T2-MgAl2C2 (P-3m1) was studied in r2SCAN+rVV10, averaged at 300 K, where its mean hole mass equals 0.64 mₑ.

Within r2SCAN+rVV10, Ge$_7$Se$_6$Br$_2$ (No. 160) is found to have a formation energy of -0.16 eV/atom.

Within r²SCAN, niobium osmium antimonide (NbOsSb) (No. 216) is found to have a density of 11.28 g/cm³, an energy above competing phases of -138 meV/atom and a cohesive energy of 6.05 eV/atom.

sodium copper selenide (NaCuSe) (No. 129) was studied in HSE, where its formation energy equals -0.77 eV/atom.

Within r²SCAN, kesterite-type ZnAg₂GeS₄ is found to have a magnetic moment of 0.00 μB/atom.

Within r²SCAN, thorium iridium germanide (ThIrGe) (No. 62) is found to have a root-mean-square Fermi velocity of 2.83 10⁵ m/s and a ratio of the highest to the lowest plasma frequency of 1.61.

silver gold iodide (AgAuI$_2$) (No. 5) was studied in LDA, where its magnetic moment equals 0.00 μB/atom.

the Ca-Ni-Al compound CaNiAl$_4$ (No. 63) was studied in r²SCAN, where its magnetic moment equals 0.00 μB/atom.